[DFT-HSE06] cubic Co2GaAl intermetallic in Fm-3m, (110) surface plane, 8.0 Å thick film: density of states within about 0.2 eV of the Fermi level = 0.323 states/eV per atom
[revTPSS] Sb4SSeTe4, neutral vacant antimony site (site 2 of 4) in a sheet, supercell size: 20 atoms (remark: doubtful): net spin moment of the cell = 0.000 μB, largest spin moment on one atom = 0.000 μB
[HISS] monoclinic rubidium mercury oxide (Rb4Hg2O) in C2/m, (110) surface plane, 8.2 Å thick film (remark: doubtful: it includes the strain energy of another functional's geometry): surface energy = 0.13 J/m2
[DFT-HSE06] orthorhombic Zr2Al3 intermetallic in Fdd2, titanium substitutional on zirconium, substituted fraction x = 1/12: substitution energy = 0.64 eV